According to r2SCAN, NaMnF4 [P21/c] (remark: the magnetic order is undecided) has a magnetization M of 0.7 μ_B/atom.
At the r2SCAN level, Ta2NbCo9 [R-3m] shows a magnetization M of 0.5 μ_B/atom.
According to r2SCAN, In3Fe3Si2 [P-1] has a magnetization M of 0.0 μ_B/atom.
According to r2SCAN, europium(II) hydride [Pnma] has a magnetization M of 2.3 μ_B/atom.
At the HSE06 level, In2RaP2 [P63/mmc] shows a magnetization M of 0.0 μ_B/atom.
According to MS2, Al19Co6 [C2/m] has a magnetization M of 0.0 μ_B/atom.
According to r2SCAN, RuTi12Zr3Ba16O48 [P1] (remark: the magnetic order is undecided) has a magnetization M of 0.0 μ_B/atom.
At the r2SCAN+U level, NaNiSO4F [C2/c] shows a magnetization M of 0.0 μ_B/atom.
At the r2SCAN level, TiMnGe [P-62m] shows a magnetization M of 0.9 μ_B/atom.
At the r2SCAN level, GaPt2U [P63/mmc] shows a magnetization M of 0.0 μ_B/atom.
At the r2SCAN level, MgBe2N2 [P-3m1] shows a magnetization M of 0.0 μ_B/atom.
According to r2SCAN, OsLuB2 [Pnma] has a magnetization M of 0.0 μ_B/atom.
According to r2SCAN+rVV10, ZnNa3F6 [P21/c] (remark: the magnetic order is undecided) has a magnetization M of 0.1 μ_B/atom.
At the r2SCANh level, HfCaN2 [R-3m] shows a magnetization M of 0.0 μ_B/atom.
At the r2SCAN level, Cd14MgSc [P4/mmm] shows a magnetization M of 0.0 μ_B/atom.
According to r2SCAN, Mg14AgAl [P4/mmm] has a magnetization M of 0.0 μ_B/atom.